Simulation summary

Formula & Space group & Theory & Mean hole mass [mₑ] \\
\hline
LiCa₂Mg₁₂Ni₄AlO₂₀ & C2/m & r2SCAN+U+rVV10, without spin-orbit coupling, averaged at 300 K, over all directions & 2.60 \\